DFT results

With r2SCAN meta-GGA, we obtain for Si substituting for Al at the Σ5 (210)[001] symmetric tilt grain boundary in CsCl-type NiAl (2.73 solute atoms per nm²) a shortest Si-Ni distance of 2.31 Å, a shortest Si-Al distance of 2.82 Å, a Bader charge of the Si solute of 0.28 e and an expansion normal to the boundary, relative to the clean one of -0.04 Å.